DFT (PBEsol) run on Sr2Cu3InO7 (space group Pmmm), -1% uniaxial strain along [001] finished: density of states within about 0.4 eV of the Fermi level = 0.296 states/eV per atom
DFT-LDA run on Nb2Mo2S5Se3 (space group P3m1) (remark: doubtful) finished: density of states within about 0.4 eV of the Fermi level = 0.381 states/eV per atom
optB88-vdW run on TaVN2 (space group P3m1) finished: density of states within about 0.4 eV of the Fermi level = 0.574 states/eV per atom
optB86b-vdW run on GaB12C2 (space group R-3m) (remark: doubtful: the average over energy may be far from the value at the Fermi level itself, and can even change the other way) finished: density of states within about 0.4 eV of the Fermi level = 0.126 states/eV per atom